Calculations on the transition state of the gas-phase reaction MoO2Br2 + HOSiH2OSiH2OH → MoO2(OSiH2OSiH2OH)Br + HBr (singlet path; second reactant: a molecular model of a pair of neighbouring silanols; surface modeled: silica) with ωB97X-D3(BJ) (remark: another of the model's groups binds in the highest saddle, which may lie too low) yield a forming H–Br bond length of 1.57 Å and a MBO of the forming H–Br bond of 0.68.
Calculations on the TS of the protolysis TaBr5(g) + N2H4(g) → Ta(NH2NH)Br4(g) + HBr(g) (spin multiplicity 1, reaction step 1/2) with ωB97X-D3(BJ) yield a hydrogen–bromine distance for the bond that the reaction forms of 2.16 Å and a Mayer bond order of the H–Br bond formed in the reaction of 0.22.